(010) La2FeCoCGe2 surface [Cm], 10.1 Å thick film by HSE (remark: doubtful: it includes the strain energy of another functional's geometry) => surface energy 1.68 J/m²
(110) Rh8Ni surface [I4/mmm], 11.3 Å thick film by HSE03 => work function 5.13 eV
(110) TiNbV surface [P4/nmm], 8.9 Å thick film by HSE12s (remark: doubtful: it includes the strain energy of another functional's geometry) => surface energy 2.38 J/m²
Al3GaN3P [Pm] by SevenNet-l3i5 (machine-learned potential) => formation energy -0.83 eV per atom